DFT results

According to PBEsol+SOC, the (110) surface of AuNiPd2 in P4/mmm (thickness t = 3.9 Å) has a D(E) averaged from about 0.2 eV below to about 0.2 eV above EF of 1.456 states/eV per atom, a maximum spin magnetic moment on a single atom of 0.954 μ_B and a largest absolute orbital contribution to an atom's magnetic moment of 0.130 μ_B.
At the r²SCAN+rVV10 level, TlHfSe2Cl in P21/m shows a ΔEf of -1.41 eV per atom.
According to r²SCAN+D4, Bi2Si3O9 in P63/m has a calculated widest band gap in the vicinity of the Fermi level of 4.285 eV and a calculated gap between the highest occupied and lowest unoccupied levels of 4.285 eV.
According to DFT-r2SCAN, the (010) surface of IrSb2 in P21/c (thickness t = 13.1 Å) has an average nearest-neighbor distance ⟨dNN⟩ of 2.593 Å, a slab thickness between the outermost nuclei of 11.91 Å and a shortest nearest-neighbor distance of 2.490 Å.
According to DFT-r2SCAN, a neutral Mg vacancy in HfIn2MgO6 in R3 (cell size N_atoms = 40) has a total spin magnetic moment of the cell of 2 μ_B and a maximum spin magnetic moment on a single atom of 0.364 μ_B.
According to DFT-r2SCAN, the (100) surface of cadmium selenate in Pmn21 (thickness t = 9.9 Å) has a surface energy of 0.45 J/m2.
According to DFT-r2SCAN, BiNi2SbO8 in Imm2 has a net magnetization of 0.17 μB per atom.
Experimentally, undoped GaN (hexagonal, P63mc) has a band gap of 3.36 eV (300 K). According to HISS, a Bi-on-Ga substitution in rock-salt gallium nitride in Fm-3m (on 1 of 27 sublattice sites) has a calculated widest band gap in the vicinity of the Fermi level of 2.224 eV and a calculated gap between the highest occupied and lowest unoccupied levels of 2.224 eV.
According to rSCAN, Se substituting for As in IrAsTe in P213 (1 in 8) (remark: doubtful: it includes the strain energy of another functional's geometry) has an energy of substitution of 0.89 eV.
According to DFT-HSE06, a Ba-on-Y substitution (site 2 of 2) in ZrY2CaO6 in R3 (on 1 of 8 sublattice sites) has a calculated widest band gap in the vicinity of the Fermi level of 5.646 eV, a calculated gap between the highest occupied and lowest unoccupied levels of 0.210 eV, a total spin magnetic moment of the cell of 1 μ_B and a maximum spin magnetic moment on a single atom of 0.199 μ_B.
At the DFT-PBEsol level, a slab model of the (100) surface of GaZnCuIr (around 10 angstroms thick, outermost copper swapped out for lithium) shows a WF of 4.19 eV.
At the DFT-PBEsol level, a neutral Te vacancy (8-fold site) in SrTe2 in Pnma (cell size N_atoms = 24) shows a calculated widest band gap in the vicinity of the Fermi level of 0.692 eV and a calculated gap between the highest occupied and lowest unoccupied levels of 0.692 eV.
According to MACE-MPA-0 (machine-learned potential), a neutral Te vacancy in SnCdSeTe in R3m (relative to the pure elements, supercell of 28 atoms) (remark: doubtful: it includes the strain energy of another functional's geometry) has a ΔEf of 0.59 eV.
Measurements on undoped AlN (hexagonal, P63mc) find a band gap of 6.0 eV. According to r²SCAN+rVV10, an Ag-on-Al substitution in w-aluminum nitride (on 1 of 36 sublattice sites) has a calculated widest band gap in the vicinity of the Fermi level of 3.402 eV and a calculated gap between the highest occupied and lowest unoccupied levels of 0.000 eV.
At the DFT-r2SCAN level, the (100) surface of GdOCl in P4/nmm (5.8 Å film) shows an electron affinity of 2.02 eV.
According to DFT-r2SCAN, the neutral Ir self-interstitial in CoIrLaO6 in P312 (cell size N_atoms = 27) (remark: doubtful: the average over energy may be far from the value at the Fermi level itself, and can even change the other way) has a D(E) averaged from about 0.4 eV below to about 0.4 eV above EF of 0.241 states/eV per atom.
According to r²SCAN+rVV10, Ir3CoRh4Mn4Si4 in P-43m (remark: doubtful: it includes the strain energy of another functional's geometry) has a mixing energy relative to MnRhCoSi and MnRhIrSi in the F-43m structure of -0.856 meV/atom.
According to r²SCAN+rVV10, a neutral Rb vacancy in ThRb2Cl2I4 in C2/m (relative to the pure elements, supercell of 36 atoms) (remark: doubtful: it includes the strain energy of another functional's geometry) has a ΔEf of 4.87 eV.
At the DFT-r2SCAN level, Ta2Nb2Cr3 in P3m1 shows a ΔEf of 0.12 eV per atom.
According to DFT-HSE06, the (11-20) surface of TlVF2 in R-3m (thickness t = 6.5 Å) (remark: doubtful) has a WF of 2.90 eV.
At the PET-OMat-S (machine-learned potential) level, Sn2Pb2SeTe2S in Pm shows a ΔEf of -0.40 eV per atom.
At the DFT-r2SCAN level, MoWTi2C4 in C2/m shows an average volume per atom of 10.2 A^3/atom.
According to DFT-r2SCAN, a Ni-on-Al substitution in chalcopyrite copper aluminum diselenide (on 1 of 10 sublattice sites) has a total spin magnetic moment of the cell of 2.999 μ_B and a maximum spin magnetic moment on a single atom of 1.313 μ_B.
At the DFT-PBEsol level, AlSc6N7 in I4/mmm shows a polycrystalline shear modulus in the Voigt-Reuss-Hill approximation of 166.1 GPa, a Young's modulus (Voigt–Reuss–Hill average) of 396.1 GPa, a second-order elastic constant C11 of 438.0 GPa, a second-order elastic constant C12 of 85.70 GPa and a second-order elastic constant C13 of 115.3 GPa.